First-principles data

1. tin(II) oxide carbodiimide (Pccn, #56), antimony-for-tin substitution (Sb_Sn), in equilibrium with the phases into which the crystal would decompose: r²SCAN with HSE06 band edges (remark: further charges may be stable) charge-state +1 formation energy (E_F at the VB maximum) 0.02 eV
2. rock-salt strontium monoxide, carbon-for-oxygen substitution (C_O), in the growth that favours it most: r²SCAN with HSE06 band edges (remark: further charges may be stable) charge-state +2 formation energy (E_F at the VB maximum) -0.83 eV
3. In3AlN4 (Cm), interstitial In, in equilibrium with the phases into which the crystal would decompose: r²SCAN with HSE06 band edges (remark: further charges may be stable) charge-state +3 formation energy (E_F at the VB maximum) -0.10 eV, charge-state +2 formation energy (E_F at the VB maximum) 1.21 eV, charge-state +1 formation energy (E_F at the VB maximum) 2.56 eV, charge-state 0 formation energy (E_F at the VB maximum) 3.96 eV
4. Mg4TeSe3 (R3m), Mn on Mg's site, site 3a at 0 0 0, in the growth that favours it most: r²SCAN+rVV10 with HSE06 band edges charge-state +2 formation energy (E_F at the VB maximum) 0.69 eV, charge-state +1 formation energy (E_F at the VB maximum) -0.08 eV, charge-state 0 formation energy (E_F at the VB maximum) 0.06 eV
5. rock-salt strontium monoselenide, nitrogen-for-selenium substitution (N_Se), in the growth that favours it most: r²SCAN+rVV10 with HSE06 band edges charge-state +3 formation energy (E_F at the VB maximum) 1.14 eV
6. Ge2ON2 (Cmc2_1, #36), carbon-for-oxygen substitution (C_O), in equilibrium with the phases into which the crystal would decompose: r²SCAN with HSE06 band edges charge-state +3 formation energy (E_F at the VB maximum) 0.36 eV
7. AgVO3·H2O (Pnma), Cl on O's site, site 4c at 0.2 0.25 0.23, in the growth that favours it most: r²SCAN+rVV10 with HSE06 band edges (remark: further charges may be stable) charge-state +1 formation energy (E_F at the VB maximum) -0.71 eV
8. HfTi3O8 (P-1), Sm on Hf's site, in the growth that favours it most: r²SCAN with HSE06 band edges charge-state 0 formation energy (E_F at the VB maximum) 2.84 eV, charge-state -1 formation energy (E_F at the VB maximum) 3.81 eV